DFT results

According to DFT-r2SCAN, LiBe4In4Al5Si6N20 in Pc has a shear modulus of 122 GPa and a Young's modulus of 304 GPa.